transformation of H3PO4 plus SiH3(OSiH3) into P(O)(OH)2(OSiH3) plus SiH3(OH) under aqueous conditions, pure water as a continuum only, non-dissociated solutes at 1 mol/L by r²SCAN-D4/SMD//B3LYP-D4 (remark: checked against only a few measurements) => ΔG_rxn at 25 °C 10.3 kJ/mol
baddeleyite-type HfO2, nickel dopant on a hafnium site (Ni_Hf), charge 0, spin 1, about C1 symmetry, nucleus: O with 3 Hf at 2.03 to 2.16 Å, 4.5 Å from the atom with the most spin by DD-PBE0 on HSE06 geometries (remark: the ground state is unsure) => ¹⁷O A_iso -2.73 MHz, ¹⁷O anisotropic HFCC A_aniso (A∥ = A_iso + 2A_aniso) -3.02 MHz, ¹⁷O nuclear quadrupole coupling e²Qq/h -1.04 MHz, integrated spin magnetization in the atom's Voronoi volume 0.033 electrons
adsorbed cyclo-CCH2CH2CHCHCH2CH2CH on the (211) surface of iridium by rev-vdW-DF2 (remark: this method missed its lab check) => formation energy (reference species: CH4(g), H2(g)) 5.27 eV
triclinic ordered Hf0.5Zr0.5O2 (P-1), interstitial aluminum atom (Al_i), ordered phase of the alloy by DD-RSH-CAM (remark: a lower state may be missing; this method missed its lab check) => E(+3/+1) - E_VBM 5.12 eV, E_CBM - E(+3/+1) 1.40 eV
amorphous In-Ga-Zn oxide (In:Ga:Zn = 1:2:1), O vacancy holding two H (charge +1; as H2; the missing O was bonded to 1 In, 1 Ga and 1 Zn; nearest metals Ga at 2.0 Å, Zn at 2.0 Å, In at 2.9 Å, Ga at 3.1 Å and Ga at 3.2 Å) by HSE06 on r²SCAN geometries (remark: not checked against measurements; a learned potential made the glass; this form is never the stable one in HSE06) => standard deviation of the full EPR spectrum due to In, Ga and H hyperfine splittings 85.0 mT, overall ESR hyperfine broadening from In, Ga and H nuclei (standard deviation σ, single dominant nucleus excluded) 11.7 mT, fractional spin participation ratio in a supercell of approximately 170 atoms 0.028
Ta (Im-3m), in tension along [110], other stresses relaxed by r2SCAN (remark: past the first instability in r2SCAN) => volume change at 25% tensile strain 12.1 %, volume change at 27.5% tensile strain 13.6 %, volume change at 30% tensile strain 15.3 %, volume change at 32.5% tensile strain 17.2 %, volume change at 35% tensile strain 18.9 %, volume change at 37.5% tensile strain 20.7 %
a-InGaO (In:Ga = 1:1), 12 O atoms (those within 4 Å of the defect) at an O vacancy (charge 0; the missing O was bonded to 1 In and 2 Ga; nearest metals Ga at 1.4 Å, Ga at 1.6 Å, In at 2.6 Å, In at 3.8 Å and In at 3.9 Å) by r2SCAN (remark: not checked against measurements; a learned potential made the glass) => average initial-state O 1s BE shift vs. the same atoms in the defect-free cell -0.06 eV
S substituting for Ni at the (011) twin boundary in MnP-type NiSi, 1.51 solute atoms per nm² by RPBE (remark: not checked against measurements) => lowest segregation energy relative to the same kind of site in bulk NiSi (negative if bound) -0.25 eV
amorphous Si3N4 with 4.3 NH2 and 4.3 NH per nm², reaction N-H* + WOCl4 → N-WOCl3* + HCl, 1.16 nm² cell, gas at 10 Pa by transition-state theory on r²SCAN+rVV10 (remark: not checked against measurements; its edge-sharing tetrahedra may be unusually reactive; one patch of a glass that a learned potential made; the slab has a lower form) => Arrhenius-form activation energy for release of the gaseous product from the surface at 250 °C 0.23 eV, log10 of the pre-exponential factor for product desorption in s⁻¹ at 250 °C 14.5, log10 k_des (k_des in s⁻¹) for the gaseous product at 250 °C 12.3
the aqueous cleavage of the Si-O bond of Si(OSi(OH)3)2F-OSi(OH)3 (a cluster model of SiO2) by HF, 3 further explicit waters, etchant at 1 mol/L, associative path by ωB97M-V/SMD//B3LYP-D4 (remark: this method missed its lab check) => Gibbs energy ΔG of the post-reactive complex relative to the reactants at infinite separation (25 °C) 13.5 kJ/mol
OH-terminated amorphous Al2O3 (7.2 OH nm⁻²), reaction [C2H3O2]* + Mo(CO)6 → [C2H3O2]Mo(CO)5* + CO at a full inhibitor layer of acetic acid (bound by AcOH + OH* → C2H3O2* + H2O; 5.4 per nm²), 1.11 nm² supercell, gas pressure 10 Pa by transition-state theory on r²SCAN+rVV10 (remark: not checked against measurements; one patch of a glass that a learned potential made; the reference layer relaxed to a lower form; the slab has a lower form; with estimated vibrations) => Arrhenius activation energy referenced to the adsorbed state at 250 °C 1.27 eV, lg(A/s⁻¹) for the forward reaction of the adsorbed reactant, T = 250 °C 13.0, base-10 logarithm of the unimolecular rate constant from the adsorbed state in s⁻¹ at 250 °C 0.8, lg(k_rev/s⁻¹), T = 250 °C 7.2, log10 of the reactive sticking coefficient at 250 °C -11.2
gas-phase ion-pair formation e⁻ + SiMe(OMe)2 → Si(OMe)2⁺ + CH3⁻ + e⁻ by r²SCAN-D4//ωB97X-D3(BJ) (remark: not checked against measurements) => thermochemical reaction threshold ΔE(0 K) 10.19 eV
model 2 of the SiO2/Si(110) interface, mean line of the regular Si atoms inside the Si in a stack by HSE06 ΔSCF (remark: one small model of the interface) => silicon 2p photoelectron binding energy Eb below the Si valence-band top, calibrated to one experimental reference line 99.14 eV
neutral Ge atom interacting with a neutral Nb atom in vacuum, lowest-energy state found, with respect to the isolated atoms by scalar-relativistic Hartree-Fock (remark: not checked against measurements) => E_int at R = 1.3 Å 44.71 eV, E_int at R = 1.4 Å 29.72 eV, E_int at R = 1.5 Å 19.68 eV, E_int at R = 1.6 Å 12.78 eV, E_int at R = 1.8 Å 5.109 eV, E_int at R = 2 Å 1.673 eV
bixbyite In2O3, oxygen monovacancy (V_O), defect conc. 1E20/cm³, charge 0 by r²SCAN + T-matrix and Boltzmann transport (remark: this method missed its lab check; a lower structure may have been missed; this charge state may not be the stable one) => κph at T = 200 K 14.5 W/m·K, κph at T = 400 K 7.53 W/m·K, κph at T = 600 K 5.35 W/m·K
diamond cubic Si (Fd-3m), interstitial oxygen atom neighboring substitutional selenium (O_i–Se_Si), charge +1, Cs symmetry, atom: the defect's O, with 2 Si as neighbours by r2SCAN => Si–O–Si bond angle 154 °
methylated amorphous SiO2 (a model of SiOCH), with 2.8 Si-CH3 and 1.4 OH per nm², bis(dimethylamino)dimethylsilane adsorbed, 1.45 nm² cell, gas at 10 Pa by transition-state theory on optB88-vdW//r²SCAN+rVV10 (remark: not checked against measurements; one patch of a glass that a learned potential made; the slab may have a lower form) => log10(θ) at adsorption-desorption equilibrium for the intact molecule, 250 °C, reactions ignored -4.3
intermediate of the gas-phase protolysis Pt(CH3)3Cp + HCl → Pt(CH3)2CpCl + CH4, singlet PES, new H–C bond alongside the initial Pt–C bond, without any other reacting bonds by r²SCAN-D4//ωB97X-D3(BJ) (remark: not checked against measurements) => H_rel (298 K, separated reactants as zero) 113.6 kJ/mol
H at the Σ13 (431)[-111] symmetric tilt grain boundary in fcc Cu, interstitial, 1.02 solute atoms per nm² by LAK + Landauer transport (remark: the same calculation in r2SCAN missed its lab check on pure metals' clean boundaries; may not be converged) => increase in resistance-area product over the clean boundary 0.027 fΩ m², AR 0.174 fΩ m², mean electron reflectance 16.7 %, Landauer conductance per unit area 0.9612 ×10¹⁵ S/m²
thermal atomic layer deposition of IrSi from sequential IrCl(CO)3 and SiH3CH3 pulses on the silicon-terminated IrSi(011) surface (lattice parameters b < a < c), doses: 10 Pa for 2 s then 100 Pa for 10 s, with 5 s purges by a mean-field microkinetic model on optB88-vdW//rev-vdW-DF2 (worse than guessing on published processes) (remark: this model missed its lab check; growth from the precursor alone may be false; the model has no sink for the precursor's carbon, so any that stays limits growth; some by-products' volatility is assumed; no growth of IrSi, with solid C favoured; that may be false, as this functional puts deposition too far uphill) => net Ir loading per cycle at T = 100 °C 0.00 atoms/nm², net Si loading per cycle at T = 100 °C 0.00 atoms/nm²
In-Ga-Zn oxide (amorphous, 2:1:1 metal atomic ratio), In atom (neighbours O at 2.13, 2.20, 2.21, 2.23, 2.23 and 2.25 Å; nearest metal Zn at 3.08 Å; 4.31 Å from the defect) at interstitial H (charge 0; as H on metal; nearest metals Zn at 1.7 Å, In at 2.5 Å, Ga at 2.6 Å, In at 2.7 Å and In at 2.7 Å) by LAK on r²SCAN geometries (remark: a learned potential made the glass; the isotropic part lacks core polarization; this form is never the stable one in HSE06) => ¹¹⁵In hyperfine tensor average (Axx + Ayy + Azz)/3 -52.4 MHz, principal value of A(¹¹⁵In) with the smallest magnitude -50.1 MHz, ¹¹⁵In hyperfine interaction along the principal axis of second-strongest coupling -53.2 MHz, ¹¹⁵In HFCC (largest-magnitude principal component) -54.0 MHz
heterostructure with two bcc Mo(110) leads separated by an hcp Ru(0001) spacer 7 atomic layers thick, bottom/middle/top, surface cell ratio 14:15:14, ε_max = 1.8%, in-plane rotation of close-packed rows between adjacent crystals 11° (lower interface), 11° (upper interface) by r2SCAN (remark: this method missed its lab check; an idealized interface) => interfacial adhesion energy between the Ru and the upper Mo 4.96 J/m2
a-SiOCN (11 at.% H, Si40O40N18C10H14 supercell), one N2 molecule, most stable location in one simulation box, center-to-nearest-atom distance in undisturbed glass: 2.97 Å, shortest contact: N···H 2.47 Å by r²SCAN+rVV10 (remark: not checked against measurements; the glass is a bond-switching model; for the intact gas, which may also react with the glass) => dissolution energy (referenced to the free gas, negative if favorable) -0.30 eV, vibrational zero-point contribution to the solution energy E_sol 0.02 eV
gas-phase electron-impact dissociative ionization TiH2Cl2 + e⁻ → TiH2Cl⁺ (rearranged) + Cl + 2e⁻ by B2GP-PLYP-D3(BJ)//ωB97X-D3(BJ) (remark: not checked against measurements) => thermochemical reaction threshold ΔE(0 K) 11.80 eV